Calculated properties

Sc2Pt10SbAs [I4/mmm]
functional: LDA (VWN)
remark: doubtful: it includes the strain energy of another functional's geometry
energy of mixing from ScPt5Sb and ScPt5As in the P4/mmm structure: 15.00 meV/atom